When tetragonal Ag5Hf in P4/mmm is calculated with vdW-DF3-opt1, the formation energy is 0.00 eV per atom.

When trigonal Hg5MgS2Te4 in P3m1 is calculated with MACE-MPA-0 (machine-learned potential), the elastic constant C44 is 11.35 GPa, the Poisson's ratio (Hill average) is 0.331, the longitudinal speed of sound in a polycrystal is 2.885 km/s, the transverse speed of sound in a polycrystal is 1.449 km/s and the elastic Debye temperature is 150.3 K.

When tetragonal Al5NbRuTi in P4/mmm is calculated with DFT-PBEsol, the bulk modulus is 142 GPa.

We ran DFT-PBEsol on cubic B3LiN6Sr4 in Im-3m (remark: without LO-TO splitting) and found that its highest zone-center phonon frequency is 1673 cm⁻¹.

We ran WC on Co2C in Pnnm (-2.25% biaxial strain in the (001) plane) (remark: without LO-TO splitting) and found that its highest zone-center phonon frequency is 742 cm⁻¹.

We ran MACE-MPA-0 (machine-learned potential) on BaNbP2O8 in C2/m (+2.25% uniaxial strain along [100], other dimensions held) (remark: without LO-TO splitting) and found that its highest zone-center phonon frequency is 1101 cm⁻¹.

We ran DFT-r2SCAN on tetragonal CuIr in P4/nmm (remark: without LO-TO splitting) and found that its highest zone-center phonon frequency is 238 cm⁻¹.

We ran vdW-DF3-opt2 on Sn2SiS2Se4 in P3m1 (on the lattice of Sn2GeS2Se4) and found that its calculated band gap is 0.30 eV.